Simulation summary

ωB97M-V/C-PCM//B3LYP-D4 gives Si–H bond breaking by F⁻ attack on SiH(GeH₃)F-H in water (cluster model for SiGe) (3 additional explicit water molecules, 1 M etchant, associative mechanism) (remark: this method missed its lab check; no saddle was found, so a constrained structure stands in for it; in ωB97M-V/SMD it lies below a neighboring minimum, so is no barrier from that side) a ΔG‡(TS1) vs. separated reactants (Si–F formation, 25 °C) of 38.0 kJ mol⁻¹.
LAK + Boltzmann transport with a constant relaxation time predicts that Pt2CuAl (space group P4/mmm) (r2SCAN structure) (remark: the same calculation in r2SCAN missed its lab check on Hall coefficients for a constant mean free path) has a 295 K ordinary Hall coeff. (low field, B along a, − for electrons, + for holes) of 3.27 ×10⁻¹⁰ m³/C, a low-field ordinary Hall coefficient RH at 295 K for B ∥ c of 9.69 ×10⁻¹⁰ m³/C and an orientationally averaged weak-field ordinary Hall coefficient at 295 K of 5.41 ×10⁻¹⁰ m³/C.